Simulation summary

Compound & Case & Theory & Result \\
\hline
subsurface N interstitial in Al-terminated γ-TiAl(110) & indices of the four-atom cell, the most weakly bound atom of an adsorbed layer of 4.4 N atoms/nm² (3 per cell), with the others left on the surface, most stable site 2.15 to 5 Å deep & rev-vdW-DF2 & h_N above the clean-surface top atomic plane -2.68 Å; minimum N–Ti interatomic distance 2.04 Å; minimum N–Al interatomic distance 2.05 Å; distance from N to its nearest N neighbor in the adlayer 2.83 Å; net charge on nitrogen (Bader partitioning) -2.14 e \\
N absorbed interstitially below the stepped Ru(101̄5) surface & 1.0 × 10¹⁴ N atoms/cm², most stable position down to a depth of 2.15 Å & rev-vdW-DF2 & h_N above the clean-surface top atomic plane -0.79 Å; minimum N–Ru interatomic distance 1.83 Å; net charge on nitrogen (Bader partitioning) -0.88 e \\